DFT results

Compound & Symmetry & experimental value & Theory & Remark & ΔE$_f$ [eV atom⁻¹] \\
\hline
cubic Ti-Ru-Co-Al compound TiRuCoAl & F-43m & - & r²SCAN+rVV10 & - & -0.8 \\
trigonal Ru-Cu-Al compound Ru$_3$CuAl$_2$ & P-3m1 & - & SevenNet-0 (machine-learned potential) & - & -0.3 \\
orthorhombic ScCuSnSe$_2$Te & Cmcm & - & r²SCAN+SOC & doubtful: it includes the strain energy of another functional's geometry & -0.9 \\
orthorhombic Ca$_2$Pt$_2$Ge (calcium platinum germanide) & Fdd2 & - & r²SCAN+SOC & doubtful: it includes the strain energy of another functional's geometry & -1.0 \\
orthorhombic Al$_3$Ga$_2$NP$_4$ & Imm2 & - & PET-MAD-S 1.6 (machine-learned potential) & - & -0.6 \\
Ti4Co16Cu3Ni & P-43m & - & PET-OMat-S (machine-learned potential) & - & -0.1 \\
Ba3In2Bi4 & C2/m & - & optB88-vdW & doubtful: it includes the strain energy of another functional's geometry & -0.7 \\
monoclinic RuPd$_3$SiGe$_3$ & Pm & - & DFT-PBEsol & - & -0.5 \\
hexagonal YH3O3 & P63/m & formation enthalpy -337.6 kcal/mol, or -2.091 eV/atom (298 K) & DFT-r2SCAN & - & -2.1 \\
rhombohedral Ba$_8$Pt$_3$S (barium platinum sulfide) & R-3m & - & optB88-vdW & doubtful: it includes the strain energy of another functional's geometry & -0.9 \\
rhombohedral Sc-Pd-Cu-Ni compound ScPdCuNi$_3$ & R3m & - & DFT-HSE06 & doubtful: it includes the strain energy of another functional's geometry & -0.3 \\
BaAgAuF12 & Pmm2 & - & vdW-DF-cx & - & -1.6 \\